First-principles data

At the r2SCAN level, In3PBi2 in P4/mmm, #123 shows a calculated density of 8.380 g/cm3, a mean nearest-neighbour distance of 3.159 angstrom, an a-axis length of 3.555 angstrom, a length of lattice vector c of 12.44 angstrom and an average of the 13 shortest interatomic distances from the Bi site of 3.514 angstrom.

At the r2SCAN level, Ta2PdGe2 in C2/m, #12 shows a calculated density of 12.42 g/cm3, a mean nearest-neighbour distance of 2.525 angstrom, an a-axis length of 10.92 angstrom, a unit-cell parameter b of 3.605 angstrom, a length of lattice vector c of 9.732 angstrom and a cell angle beta (conventional cell) of 121.1 deg.

According to PBEsol, Mg3NiMn2 in P4/mmm, #123 has a calculated density of 4.361 g/cm3, a mean nearest-neighbour distance of 2.699 angstrom, an a-axis length of 2.935 angstrom, a length of lattice vector c of 10.67 angstrom and an average of the 12 shortest interatomic distances from the Mg site of 2.802 angstrom.

In the lab, InSbO4 (tetragonal, P42/mnm) shows a density of 6.89 g/cm³ (calculated from lattice parameters). At the HSE06 level, InSbO4 in Cmcm shows a calculated density of 5.658 g/cm3, a mean nearest-neighbour distance of 1.902 angstrom, an a-axis length of 5.845 angstrom, a unit-cell parameter b of 8.819 angstrom, a length of lattice vector c of 6.845 angstrom and an average of the 4 shortest interatomic distances from the Sb site of 1.873 angstrom.

At the r2SCAN+rVV10 level, W2NbS4Se2 in P-3m1, #164 shows a calculated density of 7.108 g/cm3, a mean nearest-neighbour distance of 2.464 angstrom, an a-axis length of 3.310 angstrom, a length of lattice vector c of 18.39 angstrom and an average of the 6 shortest interatomic distances from the Nb site of 2.465 angstrom.

According to HSE06, Zn2Be2NaP3 in R3m, #160 (ordered R3m structure with 67% unlike-atom pairs) has a calculated density of 3.278 g/cm3, a mean nearest-neighbour distance of 2.329 angstrom, an a-axis length of 3.836 angstrom and a length of lattice vector c of 63.13 angstrom.

Experiment gives SnInCuSe4 (tetragonal) a density of 5.58 g/cm³ (calculated from X-ray cell). At the r2SCAN level, SnInCuSe4 in Imma, #74 shows a calculated density of 6.003 g/cm3, a mean nearest-neighbour distance of 2.520 angstrom, an a-axis length of 7.814 angstrom, a unit-cell parameter b of 7.852 angstrom, a length of lattice vector c of 11.05 angstrom and an average of the 4 shortest interatomic distances from the Se site of 2.667 angstrom.

At the HSE06 level, CaIrO3-type zinc metagermanate shows a calculated density of 6.635 g/cm3, a mean nearest-neighbour distance of 1.929 angstrom, an a-axis length of 2.806 angstrom, a unit-cell parameter b of 9.449 angstrom, a length of lattice vector c of 7.022 angstrom and an average of the 8 shortest interatomic distances from the Zn site of 2.271 angstrom.

At the r2SCAN level, Sn3CdS4 in R-3m, #166 shows a calculated density of 5.268 g/cm3, a mean nearest-neighbour distance of 2.849 angstrom, an a-axis length of 4.061 angstrom, a length of lattice vector c of 79.01 angstrom and an average of the 6 shortest interatomic distances from the S site of 2.866 angstrom.

According to r2SCAN, Pt2Zr3Si4 in C2/m, #12 has a calculated density of 8.555 g/cm3, a mean nearest-neighbour distance of 2.499 angstrom, an a-axis length of 9.939 angstrom, a unit-cell parameter b of 4.045 angstrom, a length of lattice vector c of 7.960 angstrom and a cell angle beta (conventional cell) of 109.7 deg.

According to r2SCAN, CoW in Pmma, #51 has a calculated density of 15.73 g/cm3, a mean nearest-neighbour distance of 2.574 angstrom, an a-axis length of 4.268 angstrom, a unit-cell parameter b of 2.639 angstrom, a length of lattice vector c of 4.551 angstrom and an average of the 12 shortest interatomic distances from the W site of 2.635 angstrom.

At the r2SCAN level, GaHf3N2 in Immm, #71 shows a calculated density of 12.35 g/cm3, a mean nearest-neighbour distance of 2.259 angstrom, an a-axis length of 3.221 angstrom, a unit-cell parameter b of 5.065 angstrom, a length of lattice vector c of 10.44 angstrom and an average of the 6 shortest interatomic distances from the Ga site of 2.600 angstrom.